DFT results

* InGaZnO<sub>4</sub> (amorphous), Ga atom (neighbours O at 1.81, 1.83 and 1.86 Å; H at 1.63 Å; nearest metal Zn at 2.69 Å; 1.63 Å from the defect) at an O vacancy holding one H (charge +1; as H on metal; the missing O was bonded to 1 In, 1 Ga and 1 Zn; nearest metals Zn at 2.0 Å, Ga at 2.0 Å, In at 2.5 Å, Ga at 2.7 Å and Ga at 3.1 Å): LAK ΔSCF on r2SCAN geometries (remark: not checked against measurements; a learned potential made the glass; without the cell's charged background, about 0.2 eV higher per unit of positive charge) core-electron binding energy shift ΔCEBE of Ga 2p from the Ga mean in the defect-free film 0.07 eV